r²SCAN run on ReRh(001) (Pmma, No. 51) finished: surface energy σ = 2.81 J m⁻²